Simulation summary

We ran PBEsol+DMFT on MnCdS2 [#115] (remark: not the ground state) and found that its max. long-lived d moment (PM state) is 4.813 μB and its maximum equal-time d-shell moment is 4.832 μB.
When Sr3Sb2O8 [R-3m] (+1% biaxial strain in the (0001) plane) is calculated with PET-OMAD-S (machine-learned potential), the elastic strain energy is 1.029 meV per atom and the average in-plane stress (σxx + σyy)/2 (tensile > 0) is 1.044 GPa.
We ran DFT (PBEsol) on CuAgAl2S3Te [#8] and found that its average volume per atom is 21.2 A^3/atom.
When MgAg5P [#123] is calculated with SevenNet-l3i5 (machine-learned potential), the formation energy per atom is -0.01 eV per atom.